We ran r²SCAN on Sr2NiAuP2 in P-6m2 and found that its mean Bader basin volume (Sr) is 18.4 Å³, its mean Bader basin volume (Ni) is 18.2 Å³, its mean Bader basin volume (Au) is 25.4 Å³ and its mean Bader basin volume (P) is 24.7 Å³. We ran r²SCAN on BaLaZnRuO6 in I-4 and found that its mean Bader basin volume (Ba) is 20.2 Å³, its mean Bader basin volume (La) is 18.3 Å³, its mean Bader basin volume (Zn) is 8.3 Å³, its mean Bader basin volume (Ru) is 9.6 Å³ and its mean Bader basin volume (O) is 11.9 Å³. We ran r²SCAN on CuZn2GaSe4 in R3m and found that its mean Bader basin volume (Cu) is 15.5 Å³, its mean Bader basin volume (Zn) is 14.7 Å³, its mean Bader basin volume (Ga) is 16.5 Å³ and its mean Bader basin volume (Se) is 30.1 Å³. When Pb4Sn2Sb2O13 in Imm2 is calculated with r²SCAN, the mean Bader basin volume (Pb) is 21.5 Å³, the mean Bader basin volume (Sn) is 9.9 Å³, the mean Bader basin volume (Sb) is 8.9 Å³ and the mean Bader basin volume (O) is 13.4 Å³.